First-principles data

formula & space group & case & method & remark & result & measured \\
\hline
Mg3ZnF8 & Cmmm & - & DFT-PBEsol & doubtful & hole conductivity effective mass (directional harmonic mean) 2.086 m_0 & - \\
GaIn$_{5}$P$_{6}$ & P31m & - & DFT-r2SCAN & - & hole conductivity effective mass (directional harmonic mean) 0.220 m_0; Hill-averaged shear modulus G$_{H}$ 36.75 GPa; Young's modulus (Voigt–Reuss–Hill average) 93.99 GPa; elastic modulus C$_{11}$ 123.6 GPa; elastic modulus C$_{12}$ 50.07 GPa & - \\
B$_{4}$N$_{3}$P & R-3m & +4.5% shear, axes [1-100] and [11-20] & PBE+D3(BJ) & doubtful & hole conductivity effective mass (directional harmonic mean) 1.052 m_0 & - \\
CaCdSSe & Pmm2 & - & revPBE & doubtful & hole conductivity effective mass (directional harmonic mean) 2.622 m_0 & - \\
HfS$_{4}$Zr & P-3m1 & -4.5% axial strain in the [1-100] direction & DFT-PBEsol & - & hole conductivity effective mass (directional harmonic mean) 0.324 m_0 & - \\
TlCl & Pm-3m & - & DFT-PBE & - & hole conductivity effective mass (directional harmonic mean) 0.370 m_0 & hole mass = 0.98 m_e (along perpendicular to [100], polaron mass, X point, perpendicular to 100, cyclotron resonance) \\
InAlN2 & P3m1 & - & DFT-PBE & - & hole conductivity effective mass (directional harmonic mean) 0.431 m_0 & - \\
Mg$_{3}$O$_{8}$Zn$_{5}$ & P3m1 & +3% shear, axes [11-20] and [0001] & PW91 & - & hole conductivity effective mass (directional harmonic mean) 0.955 m_0 & - \\
AlNb$_{2}$O$_{8}$Sc & C222 & - & DFT-r2SCAN & doubtful & hole conductivity effective mass (directional harmonic mean) 3.397 m_0 & - \\
BiNbO$_{6}$Sr$_{2}$ & Pmm2 & - & DFT-PBEsol & doubtful & hole conductivity effective mass (directional harmonic mean) 1.146 m_0 & - \\
C$_{2}$SiTi & Cm & under 6 GPa pressure & DFT-PBE & - & hole conductivity effective mass (directional harmonic mean) 0.796 m_0 & - \\
Ba$_{2}$HfO$_{6}$Zr & P4/mmm & under 6 GPa pressure & DFT-PBE & doubtful & hole conductivity effective mass (directional harmonic mean) 1.234 m_0 & - \\